DFT results

According to ωB97M-V//ωB97X-D3(BJ), the gas-phase dissociative ionization e⁻ + InF3(OMe2) → InF2(OMe2) + F⁺ + 2 e⁻ (remark: not checked against measurements) has an E_th (thermochemical, 0 K) of 22.15 eV. According to DFT-r2SCAN, ScCu4In (No. 216) (crystal structure from r2SCAN) has a ballistic conductance per unit area across the (001) plane of 0.0623 ×10¹⁵ S/m², a ballistic conductance per unit area across the (110) plane of 0.0653 ×10¹⁵ S/m² and a ballistic conductance per unit area across the (111) plane of 0.0656 ×10¹⁵ S/m².